Ti3Ru (Immm, #71) by r2SCAN => mean atomic volume 16 Å³/atom
ZrAlMoN3 (I4mm, #107) by MACE-MPA-0 (machine-learned potential) => mean atomic volume 11 Å³/atom